DFT results

When Pd12SnBiAs2 (P2/m) is calculated with PBEsol, the average distance from Bi to its 14 nearest neighbors is 2.945 angstrom and the average distance from Sn to its 14 nearest neighbors is 2.915 angstrom.